Computed values

| formula | case | theory | rise of the fragment of 1 Ru and 1 Cl (at 153.76 fs) [Å] | rise of the fragment of 1 Ru and 1 Cl (at 198.42 fs) [Å] | rise of the fragment of 1 Ru and 1 Cl (at 256.47 fs) [Å] |
|---|---|---|---|---|---|
| ruthenium (0001) (clean starting surface, added chlorine coverage 5.3 nm⁻²) | recoil ejection of RuCl from the surface, kick along the outward normal to the group fragment of 1 Ru and 1 Cl as a whole with ligands that it shared with its neighbours, which has 9 Ru-Ru and 2 Cl-Ru bonds to the surface and whose Ru lies 1.96 Å below the highest atom, 0.76 nm² cell at 0 K, one trajectory after a recoil of 9.321 eV | r2SCAN molecular dynamics | 3.53 | 4.02 | 4.50 |